1. TaMn3 (P3m1, #156), (01-12) face: r²SCAN surface energy 2.56 J/m²
2. monoclinic arsenic selenide (P2_1/c, #14), (010) face: r2SCAN+rVV10 surface energy 0.18 J/m²
3. ullmannite-type BiIrSe, (211) face: r²SCAN (remark: may be polar) surface energy 1.16 J/m²
4. Gd7Pt2Te2 (Imm2, #44), (001) face: r2SCAN+rVV10 surface energy 0.98 J/m²
5. HfMoN2 (Pnma, #62), (012) face: r²SCAN surface energy 2.33 J/m²
6. BaPtBi (Pnma, #62), (211) face: r2SCAN+rVV10 surface energy 0.66 J/m²
7. Pb5Bi4 (C2/m, #12), (100) face: r2SCAN+rVV10 surface energy 0.44 J/m²
8. AuSn3Se2 (P-3m1, #164), (01-11) face: r2SCAN+rVV10 surface energy 0.50 J/m²
9. Fe8Zn (I4/mmm), (100) surface: r²SCAN surface energy 2.20 J/m²
10. Ca7Ta12SiO38 (R3, #146), (01-12) face: r²SCAN (remark: perhaps lowered by a distortion) surface energy 0.88 J/m²
11. ordered Mg0.4Cd0.2Zn0.4S (I-4m2, #119), (101) face: r²SCAN surface energy 0.66 J/m²
12. spinel Y2CdSe4, (111) face: r2SCAN+rVV10 surface energy 0.75 J/m²
13. BiCu16B15Se32 (I-4, #82), (110) face: r²SCAN surface energy 0.16 J/m²
14. barium bismuth tantalate (Cmc2_1, #36), (511) face: r²SCAN (remark: may be polar) surface energy 1.10 J/m²
15. Pt31AuS32 (Immm, #71), (112) face: r²SCAN surface energy 1.24 J/m²
16. Hf3GaC (Cmcm, #63), (150) face: r²SCAN surface energy 2.18 J/m²
17. PtICl (P-1, #2), (1-30) face: r2SCAN+rVV10 surface energy 0.17 J/m²
18. Ga3AsTeSe2 (Cm, #8), (001) face: r2SCAN+rVV10 (remark: may be polar) surface energy 0.62 J/m²
19. CuMg2GaS4 (Pmn21), (120) surface: r²SCAN surface energy 0.57 J/m²
20. Al2CTe (I-42d), (102) surface: r2SCAN+rVV10 surface energy 1.26 J/m²
21. Ca3Ga11 (Immm, #71), (123) face: r²SCAN surface energy 0.54 J/m²
22. HfTa2N4 (Cmcm), (001) surface: r²SCAN surface energy 1.52 J/m²
23. Ni5Al6 (P-3m1, #164), (01-13) face, spin-restricted: r²SCAN surface energy 1.75 J/m²
24. PtTe (P4_2/m, #84), (101) face: r2SCAN+rVV10 surface energy 0.96 J/m²
25. ordered inverse spinel manganese orthotitanate, (210) face: r2SCAN+U surface energy 1.18 J/m²
26. Ti3TaAl2C2 (P3m1, #156), (0001) face: r2SCAN+rVV10 surface energy 2.36 J/m²
27. Y4Mo4O11 (Pbam, #55), (110) face: r2SCAN+rVV10 (remark: may be polar) surface energy 1.89 J/m²
28. Mg2Te3O8 (C2/c, #15), (110) face: r²SCAN surface energy 0.47 J/m²
29. Cs3Fe2F9 (P63/mmc), (10-10) surface: r2SCAN+U surface energy 0.21 J/m²
30. strontium metaphosphate (P2_1/c, #14), (012) face: r²SCAN (remark: perhaps lowered by a distortion) surface energy 0.59 J/m²
31. titanium(II) sulfide (P-6m2, #187), (20-21) face: r²SCAN surface energy 1.71 J/m²
32. scandium vanadate (Cmcm, #63), (011) face: r2SCAN+U surface energy 0.79 J/m²